Computed values

compound  symmetry  method  V/N [Å^3/atom]
PtAu2  #12  SevenNet-l3i5 (machine-learned potential)  17
HfTiGe4  #38  r²SCAN  17